Computed values

We ran harmonic transition-state theory on rev-vdW-DF2 on the bond scission of adsorbed CHCHCHCC that gives CCHCHCC* and H* on ruthenium (10-11) (remark: this method missed its lab check on barriers) and found that its log10 of the forward rate constant in s⁻¹ (200 °C) is 10.4, its log10 of the forward rate constant in s⁻¹ (300 °C) is 11.0, its log10 of the forward rate constant in s⁻¹ (400 °C) is 11.3 and its log10 of the backward rate constant in s⁻¹ (300 °C, per site at unit coverages) is 6.9.
We ran harmonic transition-state theory on rev-vdW-DF2 on the reaction CHCHCHCCHCHC* → CCHCHCCHCHC* + H* on Rh(211) (remark: this method missed its lab check on barriers) and found that its log10 of the forward rate constant in s⁻¹ (200 °C) is 12.7, its log10 of the forward rate constant in s⁻¹ (300 °C) is 12.8, its log10 of the forward rate constant in s⁻¹ (400 °C) is 12.9 and its log10 of the backward rate constant in s⁻¹ (300 °C, per site at unit coverages) is 7.2.
When the bond scission of adsorbed CH₂ that gives CH* and H* on tungsten (110) is calculated with harmonic transition-state theory on optB88-vdW//rev-vdW-DF2 (remark: the same calculation in rev-vdW-DF2 missed its lab check on barriers), the log10 of the forward rate constant in s⁻¹ (200 °C) is 11.4, the log10 of the forward rate constant in s⁻¹ (300 °C) is 11.7, the log10 of the forward rate constant in s⁻¹ (400 °C) is 11.9 and the log10 of the backward rate constant in s⁻¹ (300 °C, per site at unit coverages) is 3.7.
When fluorine transfer from adsorbed Al(N(CH₃)₂)F to the Al/Ir-terminated IrAl(110) surface leaving adsorbed Al(N(CH₃)₂) is calculated with harmonic transition-state theory on RPBE//rev-vdW-DF2, the log10 of the forward rate constant in s⁻¹ (200 °C) is 3.5, the log10 of the forward rate constant in s⁻¹ (300 °C) is 5.3, the log10 of the forward rate constant in s⁻¹ (400 °C) is 6.6 and the log10 of the backward rate constant in s⁻¹ (300 °C, per site at unit coverages) is 11.1.
When H transfer to the surface, SiH₂OC(CH₃)(CHC(CH₃)(O))* → SiHOC(CH₃)(CHC(CH₃)(O))* + H*, on Mo(110) is calculated with harmonic transition-state theory on r2SCAN+rVV10//rev-vdW-DF2 (remark: the same calculation in rev-vdW-DF2 missed its lab check on barriers), the log10 of the forward rate constant in s⁻¹ (200 °C) is 13.0, the log10 of the forward rate constant in s⁻¹ (300 °C) is 13.1, the log10 of the forward rate constant in s⁻¹ (400 °C) is 13.1 and the log10 of the backward rate constant in s⁻¹ (300 °C, per site at unit coverages) is 10.4.
We ran harmonic transition-state theory on rev-vdW-DF2 on the reaction Ti(NH2)CpCl* → Ti(NH2)(Cp)* + Cl* on N/Ti-terminated TiN(100) (remark: this method missed its lab check on barriers) and found that its log10 of the forward rate constant in s⁻¹ (200 °C) is 4.2, its log10 of the forward rate constant in s⁻¹ (300 °C) is 5.7, its log10 of the forward rate constant in s⁻¹ (400 °C) is 6.8 and its log10 of the backward rate constant in s⁻¹ (300 °C, per site at unit coverages) is 11.5.
When the reaction MoO2Br2* + SiCl3* → MoO2Br* + SiBrCl3* on Si-terminated hexagonal MoSi2(10-11) is calculated with harmonic transition-state theory on RPBE//rev-vdW-DF2 (remark: the surface itself rearranges; a lower path, on which other bonds change too, may exist; further bonds break past the saddle), the log10 of the forward rate constant in s⁻¹ (200 °C, per site at unit coverages) is -1.2, the log10 of the forward rate constant in s⁻¹ (300 °C, per site at unit coverages) is 1.2, the log10 of the forward rate constant in s⁻¹ (400 °C, per site at unit coverages) is 2.9 and the log10 of the backward rate constant in s⁻¹ (300 °C, per site at unit coverages) is 0.6.
When the reaction cyclo[CCH2CHCHCHCHCHCH]* → CH2CCHCHCHCHCHCH* on Al-terminated θ-CuAl2(001) is calculated with harmonic transition-state theory on rev-vdW-DF2 (remark: this method missed its lab check on barriers), the log10 of the forward rate constant in s⁻¹ (200 °C) is 0.5, the log10 of the forward rate constant in s⁻¹ (300 °C) is 2.7, the log10 of the forward rate constant in s⁻¹ (400 °C) is 4.3 and the log10 of the backward rate constant in s⁻¹ (300 °C) is -4.3.
When Mo(NH₂)Cl₂* → MoCl₂* + NH₂* on the Mo/N-terminated β-Mo₂N(001) surface is calculated with harmonic transition-state theory on optB88-vdW//rev-vdW-DF2 (remark: the same calculation in rev-vdW-DF2 missed its lab check on barriers), the log10 of the forward rate constant in s⁻¹ (200 °C) is 5.8, the log10 of the forward rate constant in s⁻¹ (300 °C) is 7.1, the log10 of the forward rate constant in s⁻¹ (400 °C) is 8.0 and the log10 of the backward rate constant in s⁻¹ (300 °C, per site at unit coverages) is 8.5.
When the bond scission of adsorbed CF₃ that gives CF₂* and F* on iridium (111) is calculated with harmonic transition-state theory on optB88-vdW//rev-vdW-DF2 (remark: the same calculation in rev-vdW-DF2 missed its lab check on barriers), the log10 of the forward rate constant in s⁻¹ (200 °C) is 9.3, the log10 of the forward rate constant in s⁻¹ (300 °C) is 9.8, the log10 of the forward rate constant in s⁻¹ (400 °C) is 10.2 and the log10 of the backward rate constant in s⁻¹ (300 °C, per site at unit coverages) is 10.9.
We ran harmonic transition-state theory on r2SCAN+rVV10//rev-vdW-DF2 on the reaction RhH(PF3)2* → Rh(PF3)2* + H* on Al/Rh-terminated RhAl(110) (remark: the same calculation in rev-vdW-DF2 missed its lab check on barriers) and found that its log10 of the forward rate constant in s⁻¹ (200 °C) is 12.9, its log10 of the forward rate constant in s⁻¹ (300 °C) is 13.0, its log10 of the forward rate constant in s⁻¹ (400 °C) is 13.0 and its log10 of the backward rate constant in s⁻¹ (300 °C, per site at unit coverages) is 10.5.
When the reaction Ru(C6H6)(chd)* → Ru(chd)* + C6H6* on Ru/Si-terminated CsCl-type RuSi(110) (chd: 1,3-cyclohexadiene) is calculated with harmonic transition-state theory on RPBE//rev-vdW-DF2 (remark: only an estimate, as no saddle converged; the reactant is unbound in this method, so this means little), the log10 of the forward rate constant in s⁻¹ (200 °C) is -15.6, the log10 of the forward rate constant in s⁻¹ (300 °C) is -10.6 and the log10 of the forward rate constant in s⁻¹ (400 °C) is -7.1.
We ran harmonic transition-state theory on optB88-vdW//rev-vdW-DF2 on the reaction Al(CH3CH(CH2)CH3)(MeCp)* → Al(MeCp)* + CH3CH(CH2)CH3* on Al/Sc-terminated Al3Sc(111) (remark: the same calculation in rev-vdW-DF2 missed its lab check on barriers) and found that its log10 of the forward rate constant in s⁻¹ (200 °C) is 4.5, its log10 of the forward rate constant in s⁻¹ (300 °C) is 5.9, its log10 of the forward rate constant in s⁻¹ (400 °C) is 6.9 and its log10 of the backward rate constant in s⁻¹ (300 °C, per site at unit coverages) is 5.5.
We ran harmonic transition-state theory on optB88-vdW//rev-vdW-DF2 on the dissociation of adsorbed SiFI₂ into adsorbed SiI₂ and F on the Ni/Si-terminated NiSi(111) surface (remark: the same calculation in rev-vdW-DF2 missed its lab check on barriers; no saddle was found on the path) and found that its log10 of the forward rate constant in s⁻¹ (200 °C) is 7.8, its log10 of the forward rate constant in s⁻¹ (300 °C) is 8.8 and its log10 of the forward rate constant in s⁻¹ (400 °C) is 9.5.
We ran harmonic transition-state theory on rev-vdW-DF2 on the reaction Ni(CH3CH(CH2)NC(CH3)NCH(CH3)CH3)* → Ni* + CH3CH(CH2)NC(CH3)NCH(CH3)CH3* on Al/Ni-terminated NiAl(110) (remark: this method missed its lab check on barriers; the saddle has no imaginary mode on a rigid slab) and found that its log10 of the forward rate constant in s⁻¹ (200 °C) is 7.8, its log10 of the forward rate constant in s⁻¹ (300 °C) is 8.6, its log10 of the forward rate constant in s⁻¹ (400 °C) is 9.2 and its log10 of the backward rate constant in s⁻¹ (300 °C, per site at unit coverages) is 10.2.
We ran harmonic transition-state theory on r2SCAN+rVV10//rev-vdW-DF2 on the reaction acac* → CH3C(CH)O* + CH3CO* on Cu(111) (acac: acetylacetonate) (remark: the same calculation in rev-vdW-DF2 missed its lab check on barriers) and found that its log10 of the forward rate constant in s⁻¹ (200 °C) is -0.7, its log10 of the forward rate constant in s⁻¹ (300 °C) is 1.5, its log10 of the forward rate constant in s⁻¹ (400 °C) is 3.1 and its log10 of the backward rate constant in s⁻¹ (300 °C, per site at unit coverages) is 9.2.
When the reaction HCN* → CN* + H* on Al-terminated γ-TiAl(110) is calculated with harmonic transition-state theory on r2SCAN+rVV10//rev-vdW-DF2 (remark: the same calculation in rev-vdW-DF2 missed its lab check on barriers; the slab's lower magnetic state isn't used), the log10 of the forward rate constant in s⁻¹ (200 °C) is 3.3, the log10 of the forward rate constant in s⁻¹ (300 °C) is 5.1, the log10 of the forward rate constant in s⁻¹ (400 °C) is 6.3, the log10 of the backward rate constant in s⁻¹ (300 °C, per site at unit coverages) is 4.7 and the log10 of the reaction probability per collision from the gas (300 °C) is 0.0.
We ran harmonic transition-state theory on r2SCAN+rVV10//rev-vdW-DF2 on the reaction ZrCl4* + H* → ZrCl3* + HCl* on Si-terminated ZrSi2(021) (axes c < a < b) (remark: the same calculation in rev-vdW-DF2 missed its lab check on barriers; the saddle is mainly another motion than the bond's breaking) and found that its log10 of the forward rate constant in s⁻¹ (200 °C, per site at unit coverages) is -2.3, its log10 of the forward rate constant in s⁻¹ (300 °C, per site at unit coverages) is 0.6, its log10 of the forward rate constant in s⁻¹ (400 °C, per site at unit coverages) is 2.6 and its log10 of the backward rate constant in s⁻¹ (300 °C, per site at unit coverages) is 11.4.
When SiBrCH₃* → SiCH₃* + Br* on the Si-terminated NbSi₂(10-12) surface is calculated with harmonic transition-state theory on rev-vdW-DF2 (remark: this method missed its lab check on barriers; the saddle has no imaginary mode on a rigid slab; the surface itself rearranges), the log10 of the forward rate constant in s⁻¹ (200 °C) is 12.2, the log10 of the forward rate constant in s⁻¹ (300 °C) is 12.2, the log10 of the forward rate constant in s⁻¹ (400 °C) is 12.3 and the log10 of the backward rate constant in s⁻¹ (300 °C, per site at unit coverages) is 3.9.
We ran harmonic transition-state theory on r2SCAN+rVV10//rev-vdW-DF2 on the reaction NHN* → NH* + N* on N-terminated ε-TaN(10-11) (remark: the same calculation in rev-vdW-DF2 missed its lab check on barriers) and found that its log10 of the forward rate constant in s⁻¹ (200 °C) is 4.2, its log10 of the forward rate constant in s⁻¹ (300 °C) is 5.9, its log10 of the forward rate constant in s⁻¹ (400 °C) is 7.0 and its log10 of the backward rate constant in s⁻¹ (300 °C, per site at unit coverages) is -9.8.
We ran harmonic transition-state theory on RPBE//rev-vdW-DF2 on the reaction SiH2CH3* → CH3* + SiH2* on Si-terminated Mo3Si(110) and found that its log10 of the forward rate constant in s⁻¹ (200 °C) is 1.0, its log10 of the forward rate constant in s⁻¹ (300 °C) is 3.0, its log10 of the forward rate constant in s⁻¹ (400 °C) is 4.4 and its log10 of the backward rate constant in s⁻¹ (300 °C, per site at unit coverages) is 4.9.
We ran harmonic transition-state theory on rev-vdW-DF2 on CH₃NH₂* → CH₃* + NH₂* on Si-terminated tetragonal WSi₂(112) (remark: this method missed its lab check on barriers) and found that its log10 of the forward rate constant in s⁻¹ (200 °C) is -2.9, its log10 of the forward rate constant in s⁻¹ (300 °C) is -0.1, its log10 of the forward rate constant in s⁻¹ (400 °C) is 1.8, its log10 of the backward rate constant in s⁻¹ (300 °C, per site at unit coverages) is -13.1 and its log10 of the reaction probability per collision from the gas (300 °C) is -6.3.
We ran harmonic transition-state theory on rev-vdW-DF2 on SiCl₂I₂* → SiClI₂* + Cl* on C49 TiSi₂(021) (Si-terminated, a < c < b setting) (remark: this method missed its lab check on barriers; a lower path, on which other bonds change too, may exist) and found that its log10 of the forward rate constant in s⁻¹ (200 °C) is 6.9, its log10 of the forward rate constant in s⁻¹ (300 °C) is 7.8, its log10 of the forward rate constant in s⁻¹ (400 °C) is 8.5 and its log10 of the reaction probability per collision from the gas (300 °C) is -4.0.
We ran harmonic transition-state theory on optB88-vdW//rev-vdW-DF2 on the reaction AlCpI* → Al(Cp)* + I* on Al/Co-terminated CoAl(110) (remark: the same calculation in rev-vdW-DF2 missed its lab check on barriers; close to its periodic image, so may depend on the cell's size; an earlier saddle may be higher) and found that its log10 of the forward rate constant in s⁻¹ (200 °C) is 8.4, its log10 of the forward rate constant in s⁻¹ (300 °C) is 9.0, its log10 of the forward rate constant in s⁻¹ (400 °C) is 9.5 and its log10 of the backward rate constant in s⁻¹ (300 °C, per site at unit coverages) is 4.2.